Simulation summary

At the PBEsol level, LaAu (Cmcm) (+2.25% shear strain between [100] and [001]) shows a density of states N(E) averaged over approximately E<sub>F</sub> ± 0.2 eV of 0.727 states/eV per atom, a mean Fermi velocity ⟨v<sub>F</sub>⟩ of 4.352 10⁵ m/s, an energy relative to the unstrained structure of 1.131 meV/atom and a τ<sub>shear</sub> of 0.638 GPa. According to PET-OMat-S (machine-learned potential), Ru<sub>3</sub>CoNi<sub>8</sub> (No. 47) has a formation energy per atom of 0.15 eV per atom. According to MACE-MPA-0 (machine-learned potential), YAlO<sub>3</sub> (No. 155) has a compression modulus of 174 GPa. In experiments on YAlO3 (GdFeO3-type perovskite, Pnma), the bulk modulus is 192 GPa (isothermal, from high-pressure compression). At the MACE-MPA-0 (machine-learned potential) level, NbO<sub>2</sub> (No. 88) shows a cell volume per atom of 12.2 Å³ per atom.